| formula | system | functional | remark | ²H quadrupole coupling constant C_Q [MHz] | ηQ |
|---|---|---|---|---|---|
| a-InGaZnO4 model prepared by cooling at 270 K/ps | H atom (of a hydroxyl; nearest O at 0.978 and 1.86 Å; its O has Zn at 2.03 Å (which has 4 O), In at 2.21 Å (6 O), In at 2.62 Å (6 O)) at an O vacancy holding two H (charge +2; as one H on metal and a hydroxyl; the missing O was bonded to 1 In, 1 Ga and 2 Zn; nearest metals Ga at 1.8 Å, Zn at 2.1 Å, In at 2.3 Å, Zn at 2.5 Å and Zn at 3.3 Å) | r2SCAN | such values missed their lab check, which had only other elements; a learned potential made the glass | 0.256 | 0.06 |